Calculated properties

## antiparallel BL SnS₂ in the AbC AcB → AbC BaC sliding transition, P = 2 GPa along the layer normal, ABC notation starting at the bottom, uppercase for anion sites
rev-vdW-DF2 results
remark: not checked against measurements; this method probably binds layers somewhat too strongly
activation energy for interlayer sliding: 39.38 meV per unit cell
area-normalised energy barrier to interlayer sliding: 3.365 meV Å⁻²

## monolayer MgBr₂ sliding on monolayer HfSe₂ from the antiparallel AbC AcB to the antiparallel AbC BaC configuration, stacking listed bottom to top, anions in uppercase, layers strained to a common in-plane lattice constant
r2SCAN+rVV10 results
remark: not checked against measurements
sliding energy barrier from AbC AcB stacking: 15.03 meV per unit cell
area-normalized sliding barrier from AbC AcB stacking: 1.218 meV Å⁻²
sliding energy barrier from AbC BaC stacking: 8.57 meV per unit cell
maximum interlayer shear stress for sliding out of AbC AcB stacking: 262 MPa

## Al₂Te₃ bilayer of the α-In₂Se₃ type, fourfold faces on the outside, going from AbBcA BaCcB to AbBcA CbAaC stacking by sliding, atomic planes listed from the bottom, A/B/C for anions and a/b/c for cations
DFT-LDA results
remark: not checked against measurements; a change to the β form may be easier than sliding
activation energy for interlayer sliding: 22.61 meV per unit cell
area-normalised energy barrier to interlayer sliding: 1.603 meV Å⁻²

## bilayer of α-In2Se3-type In2Te3 (fourfold side down) sliding from AbBcA BaAcB to AbBcA CbBaC stacking, atomic planes listed from the bottom, A/B/C for anions and a/b/c for cations
optB86b-vdW results
remark: not checked against measurements; rough, as the gap is nearly or fully closed; a layer's own planes slip at some shifts, so it may keep its form only by symmetry; sensitive to the choice of valence shells; a change to the β form may be easier than sliding
sliding barrier (out of AbBcA CbBaC stacking): 31.03 meV per unit cell
sliding barrier per area (out of AbBcA CbBaC stacking): 1.906 meV/Å²
sliding barrier (out of AbBcA BaAcB stacking): 26.91 meV per unit cell